GeBi2Se4, two-dimensional crystal; HSE06 (remark: doubtful); ionization energy: 5.09 eV
Sb4SSeTe4, two-dimensional crystal, +2% uniaxial strain along the shortest lattice vector, other dimensions fixed; HSE06@PBE (remark: doubtful); ionization energy: 5.20 eV